First-principles data

Y$_{6}$Sb$_{3}$As$_{2}$Te (C2/m) by r2SCAN+rVV10 → arsenic 4s band centre (filled states only, Fermi level at zero) -11.04 eV, As 4p orbital occupancy per atom 4.0, arsenic 4p band centre (filled states only, Fermi level at zero) -2.95 eV, Te 5s orbital occupancy per atom 1.6, tellurium 5s band centre (filled states only, Fermi level at zero) -12.58 eV, Te 5p orbital occupancy per atom 4.5
Zr4GaC3 (P63/mmc) by DFT (r2SCAN) → carbon 2p band centre (filled states only, Fermi level at zero) -2.90 eV
La$_{21}$Mn$_{8}$C$_{12}$Sb$_{7}$ (Fm-3m) by DFT (r2SCAN) → carbon 2p band centre (filled states only, Fermi level at zero) -2.74 eV, Sb 5s orbital occupancy per atom 1.5, antimony 5s band centre (filled states only, Fermi level at zero) -9.16 eV, Sb 5p orbital occupancy per atom 3.9, antimony 5p band centre (filled states only, Fermi level at zero) -2.35 eV
HoMnCu$_{4}$P$_{3}$ (Pnma) by DFT (r2SCAN) → phosphorus 3p band centre (filled states only, Fermi level at zero) -4.71 eV
YCo$_{2}$AlC (Cmcm) by DFT (r2SCAN) → carbon 2p band centre (filled states only, Fermi level at zero) -3.99 eV
La2RhCu3As4 (P-4m2) by DFT (r2SCAN) → copper 3d band centre (filled states only, Fermi level at zero) -3.63 eV, As 4s orbital occupancy per atom 1.6, arsenic 4s band centre (filled states only, Fermi level at zero) -11.59 eV, As 4p orbital occupancy per atom 3.7, arsenic 4p band centre (filled states only, Fermi level at zero) -3.95 eV
La$_{3}$TlC (Pm-3m) by DFT (r2SCAN) → thallium 6p band centre (filled states only, Fermi level at zero) -0.81 eV, C 2p orbital occupancy per atom 3.1, carbon 2p band centre (filled states only, Fermi level at zero) -1.66 eV
Y$_{4}$GeTeS$_{2}$ (P2/m) by DFT (r2SCAN) → tellurium 5s band centre (filled states only, Fermi level at zero) -12.70 eV, Te 5p orbital occupancy per atom 4.5, tellurium 5p band centre (filled states only, Fermi level at zero) -4.28 eV, S 3p orbital occupancy per atom 4.7, sulfur 3p band centre (filled states only, Fermi level at zero) -5.17 eV
Sn$_{2}$TeSe$_{3}$ (Pmn2$_{1}$) by r2SCAN+rVV10 → tellurium 5p band centre (filled states only, Fermi level at zero) -2.14 eV, Se 4p orbital occupancy per atom 4.4, selenium 4p band centre (filled states only, Fermi level at zero) -2.53 eV
Ac$_{2}$SI$_{2}$ (R-3m) by r2SCAN+rVV10 → iodine 5p band centre (filled states only, Fermi level at zero) -4.43 eV
La$_{4}$AsPTe$_{2}$ (P2/m) by r2SCAN+rVV10 → tellurium 5p band centre (filled states only, Fermi level at zero) -3.57 eV
Ta$_{2}$PdSe$_{4}$S$_{2}$ (C2/m) by r2SCAN+rVV10 → sulfur 3p band centre (filled states only, Fermi level at zero) -3.71 eV